First-principles data

Formula  Space group  Functional  Volume [Å³/atom]
Ti2HfCN2  I4/mmm  DFT (PBEsol)  10.4